First-principles data

With DFT (r2SCAN), we obtain for Ca2CdN (space group Cmcm) a crystal density of 3.92 g cm⁻³, an E_compound − E_competing phases of 1 meV/atom, an atomisation energy per atom of 3.24 eV/atom and a D(EF) of 0.38 per eV per atom.
Calculations on the (114) surface of BaSO4 (space group I41/amd) with DFT (r2SCAN) (remark: perhaps lowered by a distortion) yield a surface formation energy of 0.48 J/m².